Computed values

Crystal, Case, Theory, Remark, Result
dimerized Si(100)-(2×1) with one terminal Si-F bond per dimer atom, "etch step (*Si)CF3 + HF(g) → *SiF + CHF3(g) (HF breaking the last C-Si back bond; once the site has reacted with 2 F2; C in place of the reacting Si atom), cell area 1.18 nm²", RPBE//r²SCAN+rVV10, r2SCAN+rVV10 missed its lab check on barriers, "intrinsic activation barrier (referenced to the adsorbed reactants) 1.83 eV; energy of the transition state with respect to the infinitely separated reactants 1.96 eV; effective activation energy E_a,eff (largest rise from any state to any subsequent state, desorption included) 1.96 eV"
pristine TiN(100), "reaction [C5H7O2]* + WCl5 → Cl* + [C5H7O2]WCl4* at a full inhibitor layer of acetylacetone (enol) (bound by Hacac → C5H7O2* + ½ H2; 3.4 per nm²), surface cell area 1.78 nm²", r²SCAN+rVV10, "not checked against measurements; the adsorbed precursor is ionized, so this holds only at about one per cell", ΔE‡ (from the adsorbed state) 2.05 eV
otherwise H-covered Si(001)-2×1 with rebonded SB steps, "reaction SiH2Cl2(g) → SiH2Cl* + Cl* (dissociative adsorption; SiH2Cl goes to the Ge atom and Cl to the Si atom) at two neighbouring rebonded atoms at a step's foot (bare Si and bare Ge), 4.73 nm² cell", RPBE//r²SCAN+rVV10, r2SCAN+rVV10 missed its lab check on barriers; a barrierless path may exist, transition-state energy relative to the adsorbed state 0.15 eV; E_TS − E(separated reactants) 0.15 eV; reverse barrier 1.83 eV
non-crystalline SiO2 with 4.1 surface OH groups per square nanometer, "reaction OH* + tBuCOOH → O2CtBu* + H2O (tBuCOOH = pivalic acid), surface cell area 1.45 nm²", ωB97M-V//r²SCAN+rVV10, r2SCAN+rVV10 missed its lab check on barriers; one patch of a glass that a learned potential made; the saddle covers only part of the step; the slab has a lower form, ΔE‡ (from the adsorbed state) 1.22 eV; energy of the transition state with respect to the separated reactants -0.08 eV
a-Si3N4 with an areal density of 4.3 per nm² for NH2 and 4.3 per nm² for NH, "reaction N-H* + GeCl4 → N-GeCl3* + HCl, surface cell area 1.16 nm²", HSE06-D3(BJ)//r²SCAN+rVV10, r2SCAN+rVV10 missed its lab check on barriers; includes a surface proton's move; its edge-sharing tetrahedra may be unusually reactive; one patch of a glass that a learned potential made; the slab has a lower form, ΔE‡ (from the adsorbed state) 0.80 eV
non-crystalline HfO2 with 6.7 surface OH groups per square nanometer, "reaction O-H* + RuO4 → O-RuO3(OH)*, surface cell area 1.19 nm²", rev-vdW-DF2//r²SCAN+rVV10, r2SCAN+rVV10 missed its lab check on barriers; a structure isn't fully relaxed; one patch of a glass that a learned potential made, ΔE‡ (from the adsorbed state) 1.34 eV